DFT results

- HCl-dosed clean amorphous HfO₂, 10.0 HCl/nm², recoil ejection of HCl from the surface, single trajectory, 0.4014 eV kick to the whole HCl along the outward normal, not covalently bound, Cl 1.31 Å below the topmost atom, 1.19 nm² surface cell at 0 K: r2SCAN molecular dynamics (remark: may be off, as the trajectory didn't conserve energy well; a learned potential made the glass) maximum substrate atom displacement at the moment of HCl escape 0.42 Å
- silicon (110) terminated by hydrogen on each top silicon atom, then given 9.6 more hydrogen atoms per nm², recoil ejection of SiH3 from the surface, one run with SiH₃ recoiling as a unit at an initial 8.292 eV along the outward normal, bound to the surface by 1 Si–Si bond, its Si starting 2.44 Å below the uppermost atom, 1.25 nm² supercell at 0 K: r2SCAN molecular dynamics maximum substrate atom displacement at the moment of SiH₃ escape 5.09 Å
- GaN(0001) with 0.75 ML OH and 0.25 ML H₂O on top Ga sites, recoil ejection of Ga(OH) from the surface, COM kick to Ga(OH) along the outward normal, E_recoil = 11.01 eV, 3 Ga-N bonds to slab, group's Ga at depth 2.34 Å from topmost atom, A_cell = 1.05 nm², T = 0 K, one run: r2SCAN molecular dynamics maximum substrate atom displacement at the moment of Ga(OH) escape 0.79 Å
- monolayer of MoS2, then modified (added F: 2.9 per nm²), recoil ejection of MoF3S from the surface, kick along the outward normal to the group MoF3S as a whole, which has 1 Mo-S bond to the surface and whose Mo lies 1.57 Å below the highest atom, 1.40 nm² cell at 0 K, one trajectory after a recoil of 2.295 eV: r2SCAN molecular dynamics maximum substrate atom displacement at the moment of MoF₃S escape 0.30 Å